## Fe2CoPt2Ni (P4mm)
mTASK results
net magnetic moment: 1.71 μB per atom